orthorhombic Bi₂GaNaRb₂ (Ibam) | r2SCAN+rVV10 | centre of gravity of the occupied Bi 6s states with respect to the top of the valence band -10.18 eV | number of electrons in occupied 6p states per Bi atom 4.1 | centre of gravity of the occupied Bi 6p states with respect to the top of the valence band -1.34 eV
La4Pt2Au5 (P2/m) | r2SCAN meta-GGA | number of electrons in occupied 5d states per La atom 2.1 | barycentre of the filled part of the La 5d band referenced to the Fermi energy -3.02 eV | number of electrons in occupied 4f states per La atom 0.2 | barycentre of the filled part of the La 4f band referenced to the Fermi energy -2.72 eV | number of electrons in occupied 5d states per Pt atom 9.0 | barycentre of the filled part of the Pt 5d band referenced to the Fermi energy -3.43 eV
hexagonal LaPdPt₄ (P6̄m2) | r2SCAN meta-GGA | interband ε_2 at 0.5 eV 64 | interband ε_2 at 0.75 eV 32 | interband ε_2 at 1 eV 39 | interband ε_2 at 1.25 eV 39 | interband ε_2 at 1.5 eV 34 | interband ε_2 at 2 eV 25
Nd4Mg7Ge6 (C2/m) | r2SCAN meta-GGA | enthalpy of formation -0.6 eV/atom